RPBE//rev-vdW-DF2 gives c-CCCH2CH2CCCH2CH/Ir(111) (remark: the same calculation in rev-vdW-DF2 missed its lab check) an E_f (vs. CH4(g), H2(g)) of 9.98 eV.
RPBE//rev-vdW-DF2 predicts that Ta(HF)(NH)F4 on N-terminated ε-TaN(10-11) (remark: the same calculation in rev-vdW-DF2 missed its lab check; a bond is so stretched that an adsorbate may be little more than its pieces; some starts fell apart, so it may be short-lived) has a ΔE_f [Ta(s), HF(g), NH3(g), H2(g) reference] of -7.00 eV.